potassium hexafluoroiodate (KIF6) (R-3, no. 148) was studied in HSE06, where its computed min. direct gap equals 5.006 eV.
Cu2ZnBr4 (P-42m) was studied in rSCAN, where its computed min. direct gap equals 1.444 eV.
Pt3TeS2Se3 (Cm, no. 8) (-2% [010] uniaxial strain) was studied in HSE12s, where its computed min. direct gap equals 0.970 eV.
GaAl2P2Sb (I-4m2, no. 119) ((001) plane strained biaxially by +1%) was studied in DD-r²SCANH, where its computed min. direct gap equals 1.794 eV.
LiBiH6 (P312) was studied in HSE06 (remark: doubtful), where its computed min. direct gap equals 0.532 eV.
InGaAlAs3 (P3m1, no. 156) (+3% [0001] uniaxial strain) was studied in TASK, where its computed min. direct gap equals 1.030 eV.
gamma-indium monoselenide was studied in evGW0@r²SCAN, where its computed min. direct gap equals 1.380 eV. Experimentally, it has a smallest direct gap of 1.35 eV (rhombohedral).
Within B1WC, Ga5AlP4Sb2 (Pmm2) (-1.5% biaxial strain in the (001) plane) is found to have a computed min. direct gap of 1.101 eV.